* Ac2Mo3O12 [C2/c], Tc on Mo's site: the study of a defect in HSE06 (with r²SCAN's lattice and size correction) dopant donor level below the conduction-band bottom, by HSE06 2.26 eV, defect's acceptor level by HSE06, above the valence-band top 4.07 eV, defect's deepest level by HSE06, from the nearer band edge 2.26 eV
* Pb4Zr3TiO12 [I4mm], interstitial H: the study of a defect (r²SCAN, against HSE06's band edges, with one trapped carrier's self-interaction removed) defect's formation energy in mid-gap, under the growth that favours it -0.04 eV
* tetragonal TiGe$_2$V$_2$O$_{10}$ [P4$_2$/mnm]: r²SCAN+U energy of formation -2.40 eV/atom
* trigonal Pd$_2$La$_2$Se [P$\bar{3}$m1]: r²SCAN density 7.00 g/cm³, energy above competing phases 240 meV/atom, cohesive energy 4.90 eV/atom, states at Fermi level 0.27 per eV per atom
* YbAl26B54 [P6/mmm]: PBEsol density 3.49 g/cm³, energy above competing phases 13 meV/atom, states at Fermi level 0.13 per eV per atom
* KZn7Pd7TaF48 [P1]: r²SCAN0 density 4.83 g/cm³, energy above competing phases 27 meV/atom
* TlSe-type In$_{0.5}$Ga$_{0.5}$Se [I4/mcm]: HSE06 calculated least direct gap 0.17 eV
* triclinic Nb$_6$LiO$_{12}$ [P1]: r²SCAN (remark: the magnetic order is undecided) largest atomic moment 0.14 μB, magnetisation 0.01 T, size of the spin polarisation at Fermi level 6 %
* cubic Pt$_6$TiMg [Fm$\bar{3}$m]: r²SCAN net moment 0.00 μB/atom
* cubic AgCa$_3$O [Pm$\bar{3}$m]: r²SCAN net moment 0.00 μB/atom
* ScTi6Ru7 [R-3], (21-34) surface: r²SCAN work function 3.67 eV
* monoclinic Ti$_2$ZrN$_3$ [C2/m]: r²SCAN volume 10.4 Å³/atom
* tetragonal HgLi$_2$GeO$_4$ [I$\bar{4}$2m]: HSE06 calculated least direct gap 3.12 eV, density 6.15 g/cm³
* tetragonal Au$_2$Rh$_2$Ti$_3$ [I4/mmm]: r²SCAN shear modulus 55 GPa, Young's modulus 150 GPa
* tetragonal Ir$_2$BaGeSi [P4/nmm]: r²SCAN energy of formation -0.80 eV/atom
* trigonal Mg$_2$Bi$_3$Br$_4$ [P3], without spin polarization: r²SCAN+rVV10 density 5.80 g/cm³, cohesive energy 3.01 eV/atom
* monoclinic Cu$_{11}$Bi$_{10}$Sb$_2$S$_{23}$ [Pm], (001) facet: the study of adsorption in HSE06+D4 (starting from r²SCAN's structures) adsorption energy of S by HSE06+D4 -0.56 eV
* La4C [Pm-3m], no spin: r²SCAN energy of formation 0.04 eV/atom
* orthorhombic FeZrSi$_2$ [Pbam]: r²SCAN energy of formation -0.60 eV/atom
* Hg2SnSe4 [I-4]: HSE06 calculated band gap 1.01 eV
* cubic Nb$_4$Ag$_3$O$_{12}$ [Im$\bar{3}$]: r²SCAN shear modulus 85 GPa, Young's modulus 222 GPa
* orthorhombic AlNdCaO$_4$ [Pnma]: HSE06 (remark: 4f levels left out) calculated least direct gap 5.52 eV
* Zr2CdO [P63/mmc]: r²SCAN bulk modulus 125 GPa
* Cu16Cd8ThSi7Te32 [P-42m]: HSEsol energy of formation -0.31 eV/atom